First-principles data

RbLuSe2 [#166] / the study of doping limits (r²SCAN+rVV10, against HSE06's band edges) / p-type doping limit above the valence-band top: -0.68 eV / n-type doping limit below the conduction-band bottom: -0.77 eV
wurtzite gallium arsenide / the study of doping limits (r²SCAN, against HSE06's band edges) / p-type doping limit above the valence-band top: -0.97 eV / n-type doping limit below the conduction-band bottom: -0.23 eV
Ag2BrCl [#166] / the study of doping limits (r²SCAN+rVV10, against HSE06's band edges) / p-type doping limit above the valence-band top: 0.22 eV / n-type doping limit below the conduction-band bottom: 0.83 eV / lower doping limit: 0.22 eV
Ba2MgH6 [#164] / the study of doping limits (r²SCAN, against HSE06's band edges) / p-type doping limit above the valence-band top: 2.14 eV / n-type doping limit below the conduction-band bottom: 0.16 eV
CaSc2Se4 [#62] / the study of doping limits (r²SCAN+rVV10, against HSE06's band edges) / p-type doping limit above the valence-band top: -0.41 eV / n-type doping limit below the conduction-band bottom: -0.09 eV
Be2AlCN [P63/mmc] / the study of doping limits (r²SCAN, against HSE06's band edges) / p-type doping limit above the valence-band top: 0.40 eV / n-type doping limit below the conduction-band bottom: 1.41 eV
CsYZnTe3 [#63] / the study of doping limits (r²SCAN+rVV10, against HSE06's band edges) / p-type doping limit above the valence-band top: -0.48 eV / n-type doping limit below the conduction-band bottom: 0.38 eV
chalcopyrite cadmium silicon arsenide [#122] / the study of doping limits (r²SCAN+rVV10, against HSE06's band edges) / p-type doping limit above the valence-band top: -0.37 eV / n-type doping limit below the conduction-band bottom: 0.12 eV
Ca3Be4Zn2As6 [P-3m1] / the study of doping limits (r²SCAN+rVV10, against HSE06's band edges) / p-type doping limit above the valence-band top: -1.23 eV / n-type doping limit below the conduction-band bottom: 0.14 eV
Cd2SeS [Pmc21] / the study of doping limits (r²SCAN+rVV10, against HSE06's band edges) / p-type doping limit above the valence-band top: -0.10 eV / n-type doping limit below the conduction-band bottom: -0.84 eV
LaMg3P3 [#194] / the study of doping limits (r²SCAN, against HSE06's band edges) / p-type doping limit above the valence-band top: 0.86 eV / n-type doping limit below the conduction-band bottom: -0.69 eV
NaBaSb [#129] / the study of doping limits (r²SCAN, against HSE06's band edges) / p-type doping limit above the valence-band top: -0.67 eV / n-type doping limit below the conduction-band bottom: -0.72 eV
Li3NbSe4 [#215] / the study of doping limits (r²SCAN+rVV10, against HSE06's band edges) / p-type doping limit above the valence-band top: 0.94 eV / n-type doping limit below the conduction-band bottom: 0.62 eV / lower doping limit: 0.62 eV
Ca2CuZn2P3 [#194] / the study of doping limits (r²SCAN+rVV10, against HSE06's band edges) / p-type doping limit above the valence-band top: -0.65 eV / n-type doping limit below the conduction-band bottom: 0.42 eV
BaCeN2 [#194] / the study of doping limits (r²SCAN+rVV10, against HSE06's band edges) / p-type doping limit above the valence-band top: 0.95 eV / n-type doping limit below the conduction-band bottom: -0.72 eV / higher doping limit: 0.95 eV
thoreaulite (SnTa2O6) / the study of doping limits (r²SCAN, against HSE06's band edges) / p-type doping limit above the valence-band top: 0.73 eV / n-type doping limit below the conduction-band bottom: 0.85 eV
CuBSeS [Pna21] / the study of doping limits (r²SCAN, against HSE06's band edges) / p-type doping limit above the valence-band top: -0.75 eV / n-type doping limit below the conduction-band bottom: 1.90 eV
CaBe2Sb2 [#164] / the study of doping limits (r²SCAN+rVV10, against HSE06's band edges) / p-type doping limit above the valence-band top: -1.23 eV / n-type doping limit below the conduction-band bottom: 0.40 eV
tetragonal barium cyanamide / the study of doping limits (r²SCAN, against HSE06's band edges) / p-type doping limit above the valence-band top: 1.64 eV / n-type doping limit below the conduction-band bottom: -0.44 eV
LiIrSe2 [#164] / the study of doping limits (r²SCAN, against HSE06's band edges) / p-type doping limit above the valence-band top: -0.74 eV / n-type doping limit below the conduction-band bottom: 1.04 eV
Sr3Sn4Te7 [R3] / the study of doping limits (r²SCAN+rVV10, against HSE06's band edges) / p-type doping limit above the valence-band top: -0.13 eV / n-type doping limit below the conduction-band bottom: 0.80 eV
wurtzite BAs [P63mc] / the study of doping limits (r²SCAN, against HSE06's band edges) / p-type doping limit above the valence-band top: -1.28 eV / n-type doping limit below the conduction-band bottom: -0.04 eV
cesium stannate [#63] / the study of doping limits (r²SCAN, against HSE06's band edges) / p-type doping limit above the valence-band top: 0.83 eV / n-type doping limit below the conduction-band bottom: 0.22 eV
Cu5In2Al3O10 [#2] / the study of doping limits (r²SCAN, against HSE06's band edges) / p-type doping limit above the valence-band top: -0.51 eV / n-type doping limit below the conduction-band bottom: 0.72 eV